First-principles data

formula	symmetry	theory	Ag-site bond length averaged over the 6 nearest neighbours [Å]
monoclinic Ag<sub>2</sub>CdThTe<sub>4</sub>	P2/m	r²SCAN	3.081